| crystal | system | theory | remark | net Ir growth per cycle (300 °C) [atoms/nm²] |
|---|---|---|---|---|
| iridium thermal ALD on the Ir(111) surface by alternating Ir(CH2CHCH2)3 and N2H4 pulses | doses: 10 Pa for 2 s then 100 Pa for 10 s, with 5 s purges | a mean-field microkinetic model on r2SCAN+rVV10//rev-vdW-DF2 (worse than guessing on published processes) | this model missed its lab check; the precursor already loosens a ligand as it lands; the model has no sink for the precursor's carbon, so any that stays limits growth; self-limited growth | 1.9 |